Simulation summary

r2SCAN+rVV10//rev-vdW-DF2 run on the reaction CHNH2* → CNH2* + H* on Ni-terminated δ-Ni2Si(100) (axes b < a < c) (remark: not checked against measurements) finished: energy of reaction with all species adsorbed separately = 0.31 eV
DFT (r2SCAN) run on vacancy-compensated Sr-doped Pca2₁ ZrO2, Sr on 3.12% of cation sites and vacancies on 1.56% of O sites, on a (001) polar-phase template at -1% epitaxial strain, in its own energetically favored orientation, one Zr31SrO63 quasirandom configuration (remark: not checked against measurements) finished: calculated band-gap energy (counting any defect levels) = 4.04 eV
optB88-vdW on rev-vdW-DF2 geometries run on pristine α-Al2O3(0001), ordered monolayer of the phosphonic acid C8H19O3P (R-PO(OH)2 → RPO3H* + H*, R = octyl, H* on a surface anion), 2-molecule cell, 3.41 molecules/nm² (remark: this kind of calculation missed its lab check; such changes were mostly too negative; protons moved, so the layer isn't quite the equation's product; includes a rearrangement of the surface) finished: work function change upon coating (vacuum level shift, no band bending) = 0.31 eV
HSE06 on r2SCAN geometries run on amorphous Ga-Zn oxide (Ga:Zn = 2:1), Ga atom (bonded to 5 O at 1.87 to 2.04 Å), defect-free, quenched sample 2 (remark: such values missed their lab check; a learned potential made the glass) finished: quadrupole interaction constant C_Q of the ⁷¹Ga nucleus = 9.9 MHz